First-principles data

Si2CGe (R3m)
functional: DFT-PBE
remark: doubtful
unit-cell parameter c: 17.91 Å